DFT results

Crystal & Space group & System & Method & Remark & Result \\
\hline
B-Nb2O5 & C2/c & interstitial Mo & r2SCAN with HSE06 band edges & a lower state may be missing; the guest may have taken a host atom's site; an unsure finite-size correction; such peaks were too low in GaN & emission peak if radiative (hole capture at charge +5) 1.00 eV \\
triclinic ordered Hf$_{0.5}$Zr$_{0.5}$O$_2$ & No. 2 & gold incorporated on the zirconium sublattice (Au$_{\mathrm{Zr}}$), an ordered alloy & r2SCAN with HSE06 band edges & such peaks were too low in GaN & emission peak if radiative (hole capture at charge -2) 2.21 eV \\
baddeleyite (zirconium oxide) & - & lanthanum incorporated on the zirconium sublattice (La$_{\mathrm{Zr}}$) & r2SCAN with HSE06 band edges + a polaron self-interaction correction & a charge may not be stable; such peaks were too low in GaN; this method missed its lab check on levels & emission peak if radiative (electron capture at charge 0) 3.05 eV \\
magnesia & - & nitrogen at an interstitial site (N$_{\mathrm{i}}$) & r2SCAN with HSE06 band edges & a lower state may be missing; such peaks were too low in GaN & emission peak if radiative (hole capture at charge -1) 2.51 eV \\
gallium(III) arsenide & - & nickel at an interstitial site (Ni$_{\mathrm{i}}$) & r2SCAN with HSE06 band edges & a lower state may be missing; such peaks were too low in GaN & emission peak if radiative (electron capture at charge +1) 0.91 eV \\
m-hafnium dioxide & - & silver incorporated on the hafnium sublattice (Ag$_{\mathrm{Hf}}$) & r2SCAN with HSE06 band edges & such peaks were too low in GaN & emission peak if radiative (hole capture at charge -3) 2.11 eV \\
tellurium-I & - & boron at an interstitial site (B$_{\mathrm{i}}$) & r2SCAN+rVV10 with HSE06 band edges & an unsure finite-size correction; a lower state may be missing; a charge may not be stable; such peaks were too low in GaN; this method missed its lab check on levels & emission peak if radiative (hole capture at charge 0) 0.25 eV \\
2H-molybdenum(IV) sulfide & No. 194 & iodine incorporated on the sulfur sublattice (I$_{\mathrm{S}}$) & r2SCAN+rVV10 with HSE06 band edges & such peaks were too low in GaN; this method missed its lab check on levels & emission peak if radiative (hole capture at charge 0) 1.01 eV \\